Relaxed structures from a DFT study of the gas-phase silylation Rh(acac)(cod) + SiH2Cl2 → Rh(SiHCl2)(cod) + Hacac; Hacac: acetylacetone (enol), acac: acetylacetonate, cod: 1,5-cyclooctadiene

They can include metastable forms and fragments. Learned potentials proposed many of the starting structures.

A free molecule (8 C, 2 Cl, 13 H, 1 Rh and 1 Si atoms, singlet), relaxed in ωB97X-D3(BJ):
25
pbc="F F F"
Rh -1.163 -0.041 -0.572
C 0.101 -1.367 0.44
H -0.362 -2.36 0.435
C -0.443 -0.426 1.343
H -1.264 -0.765 1.984
C 0.264 0.807 1.87
H -0.515 1.484 2.255
H 0.896 0.543 2.738
C 1.102 1.556 0.816
H 1.227 2.601 1.137
H 2.117 1.137 0.756
C 0.469 1.544 -0.562
H -0.093 2.439 -0.851
C 0.749 0.626 -1.548
H 0.417 0.863 -2.566
C 1.671 -0.567 -1.419
H 2.721 -0.254 -1.574
H 1.433 -1.253 -2.246
C 1.533 -1.327 -0.084
H 1.887 -2.358 -0.233
H 2.196 -0.894 0.68
Cl -4.654 -0.101 0.893
Si -3.275 -0.779 -0.486
H -4.008 -1.865 -1.186
Cl -3.007 0.757 -2.019

An intermediate (13 C, 2 Cl, 21 H, 2 O, 1 Rh and 1 Si atoms, singlet), relaxed in ωB97X-D3(BJ):
40
pbc="F F F"
Rh 0.056 -0.23 0.663
C -2.99 0.364 -2.466
H -3.747 1.142 -2.634
H -2.362 0.251 -3.361
H -3.495 -0.6 -2.293
C -2.112 0.647 -1.268
O -1.106 -0.104 -1.151
C -2.473 1.697 -0.391
H -3.366 2.268 -0.646
C -1.744 2.127 0.725
C -2.195 3.362 1.47
H -3.04 3.865 0.981
H -2.485 3.071 2.492
H -1.349 4.061 1.556
O -0.702 1.581 1.218
C 1.282 -2.023 0.91
H 0.756 -2.672 1.615
C 0.79 -1.966 -0.391
H -0.124 -2.529 -0.596
C 1.624 -1.607 -1.618
H 1.199 -2.144 -2.478
H 2.635 -2.021 -1.479
C 1.704 -0.11 -1.987
H 2.608 0.066 -2.598
H 0.845 0.141 -2.623
C 1.69 0.847 -0.816
H 1.146 1.786 -0.964
C 2.364 0.687 0.352
H 2.309 1.494 1.089
C 3.32 -0.454 0.636
H 3.787 -0.768 -0.309
H 4.141 -0.073 1.263
C 2.687 -1.665 1.347
H 2.654 -1.473 2.431
H 3.333 -2.552 1.213
Cl -2.741 -2.472 0.546
Si -1.666 -1.181 1.769
H -2.667 -0.216 2.278
H 0.628 -0.259 2.085
Cl -1.194 -2.338 3.429
